According to DFT-r2SCAN, Ca3Li2N6 [Pmma, orthorhombic] has a nearest neighbours (N–N) of 1.30 Å, a nearest neighbours (Li–N) of 2.23 Å and a nearest neighbours (Ca–N) of 2.40 Å.